Simulation summary

When orthorhombic BeSiN2 (Pna21, orthorhombic) is calculated with r2SCAN, without spin-orbit coupling, over all directions, the mean electron effective mass is 0.49 electron masses. When the (100) surface of Ca2LaRu2O7 (Cmc21) is calculated with r²SCAN (remark: on (100), O next to Ca, H to Ca and O), the barrier to splitting adsorbed H2O in r2SCAN is 0.04 eV and the transition-state energy for splitting H2O in r2SCAN is -1.05 eV. We ran r2SCAN+rVV10 on Zn6SbIO12 (R-3, rhombohedral) and found that its density is 6.14 g/cm³, its energy above competing phases is -19 meV/atom and its cohesive energy is 3.80 eV/atom. When CuW2N3 (P-3m1, trigonal) is calculated with r²SCAN, the net magnetic moment is 0.00 μB per atom. When Mo2SiO8 (C2221, orthorhombic) is calculated with r2SCAN+rVV10, the formation energy is -2.20 eV per atom. When antiperovskite Ba3SnO (Pm-3m) is calculated with r2SCAN+rVV10, the density is 5.65 g/cm³, the energy above competing phases is -69 meV/atom, the cohesive energy is 4.27 eV/atom and the states at Fermi level is 0.02 per eV per atom. We ran HSEsol on GdHf6TaO16 (P1) and found that its computed band gap is 5.20 eV. We ran r²SCAN on the (121) face of ErCo3Si2 (Imma, orthorhombic) (no spin) and found that its surface energy is 2.45 J/m². We ran r²SCAN on TaCo4Al3 (I4/mmm, tetragonal) and found that its density is 8.47 g/cm³, its energy above competing phases is 26 meV/atom, its cohesive energy is 5.20 eV/atom and its states at Fermi level is 0.25 per eV per atom. We ran r²SCAN on Sc2WN4 (Fd-3m, cubic) and found that its formation energy is -1.41 eV per atom. We ran r²SCAN on Li4BeO3 (Cccm, orthorhombic) and found that its volume is 8.0 Å³ per atom. We ran r2SCAN+rVV10 on TaNbS6 (P-1) and found that its volume is 19.1 Å³ per atom. We ran r2SCAN, against HSE06's band edges on a zinc-on-arsenic substitution (ZnAs) in TaAsO4 (I-4, tetragonal) and found that its defect's donor level, below the conduction-band bottom is 3.70 eV, its Zn's acceptor level above the valence-band top is 1.18 eV and its defect's deepest level, from the nearer band edge is 1.18 eV. We ran r²SCAN on Ti5B2O3 (Cmmm, orthorhombic) and found that its volume is 10.0 Å³ per atom. When ScTiN2 (P4/mmm, tetragonal) is calculated with r²SCAN, the density is 4.85 g/cm³, the cohesive energy is 6.60 eV/atom and the states at Fermi level is 0.28 per eV per atom. We ran r2SCAN+rVV10 on BaZrN2 (P4/nmm) and found that its volume is 18.1 Å³ per atom.